tetragonal SrAu5Al intermetallic (I-4m2) by r²SCAN → volume per atom 19.6 Å3/atom
Ba2AuZn4Al3 (P-4m2) by r²SCAN → volume per atom 22.6 Å3/atom